Calculated properties

Crystal  Symmetry  Functional  Result
HgCd(CO3)2  C2/c  r2SCAN  E$_{f}$ -1.24 eV atom⁻¹
Zn$_{3}$Ag$_{2}$Ca  P6/mmm  r2SCAN  g(E$_{F}$) 0.39 per eV per atom